Computed values

Task: estimate the DFT-PBEsol result for rhombohedral LaGaO3 (R-3c) (+0.75% biaxial strain in the (0001) plane) (remark: doubtful).
Answer: directional harmonic mean hole mass ⟨1/mh*⟩⁻¹ 1.284 m_0